First-principles data

Formula & Symmetry & Functional & Remark & net spin moment [μ_B/atom] \\
\hline
KNaSc₂O₄ & R3̄m, no. 166 & GGA-PBEsol & - & 0.00 \\
orthorhombic lead tetroxide & Pbam, no. 55 & r²SCAN+rVV10 & - & 0.00 \\
MgAuGa & Pnma, no. 62 & r²SCAN & - & 0.00 \\
Ba2IrPtBr & P-6m2 & r²SCAN+rVV10 & - & 0.00 \\
K₄P₃ & Cmcm, no. 63 & r²SCAN+rVV10 & - & 0.00 \\
wolframite indium tantalate & - & r²SCAN+rVV10 & - & 0.00 \\
Cs2SrHfO4 & Pc & r²SCAN & - & 0.00 \\
HoNiB4 & I4/mmm & r²SCAN & 4f moments left out & 0.00 \\
Na₅Si(PO₄)₃ & R32, no. 155 & r²SCAN & - & 0.00 \\
CdGeTe₂ & R3̄m, no. 166 & HSE06+D3 & - & 0.00 \\
BaInAsS & Cmc21 & r²SCAN & - & 0.00 \\
BaPd2Ge2 & I4/mmm & GGA-PBE & - & 0.00 \\